DFT results

Formula; Space group; Case; Method; Remark; Result
Ba2NiF6; P-3m1; -; HSE12s; -; calculated band gap 8.5 eV
CoK₂N₆NaO₁₂; Fm3̄; neutral V_O defect, 44-atom cell, from the pure elements; optB88-vdW; doubtful: it includes the strain energy of another functional's geometry; formation energy 2.1 eV